Calculated properties

* aluminum nitride, Ir atom occupying an Al lattice site, charge -1, spin 3/2, about C3v symmetry, nucleus: N with 4 Al at 1.89 to 1.90 Å, 3.23 Å from the atom with the most spin: HSE isotropic ¹⁴N hfcc 2.13 MHz, ¹⁴N dipolar HFCC A<sub>dip</sub> (A∥ = A<sub>iso</sub> + 2A_dip) 0.39 MHz, ¹⁴N nuclear quadrupole coupling constant -0.06 MHz, site spin magnetisation (Voronoi-cell integration) 0.024 electrons, N<sub>s</sub>↑ − N<sub>s</sub>↓ in the atom's PAW sphere 0.002 electrons, spin-up minus spin-down p occupation in the atom's PAW sphere 0.012 electrons
* gallium(III) nitride, Fe atom occupying a Ga lattice site complexed with interstitial N, charge +1, spin 5/2, about C1 symmetry, nucleus: N with 1 N at 1.25 Å, 1 Fe at 1.90 Å and 1 Ga at 1.91 Å, part of the defect, 1.9 Å from the atom with the most spin: PBEsol on HSE06 geometries (remark: a state with opposed spins is lower; not HSE06's ground state) isotropic ¹⁴N hfcc 4.56 MHz, ¹⁴N dipolar HFCC A<sub>dip</sub> (A∥ = A<sub>iso</sub> + 2A_dip) 5.70 MHz, site spin magnetisation (Voronoi-cell integration) 0.478 electrons
* h-boron nitride (space group P6<sub>3</sub>/mmc, No. 194), B on the N site, at the measured lattice, charge -1, spin 1/2, about C3v symmetry, nucleus: N with 3 B at 1.42 to 1.46 Å, 2.61 Å from the atom with the most spin, mean of 6 alike: PBEsol on HSE06 geometries isotropic ¹⁴N hfcc -0.85 MHz, ¹⁴N dipolar HFCC A<sub>dip</sub> (A∥ = A<sub>iso</sub> + 2A_dip) 0.57 MHz, ¹⁴N nuclear quadrupole coupling constant -0.81 MHz, site spin magnetisation (Voronoi-cell integration) 0.012 electrons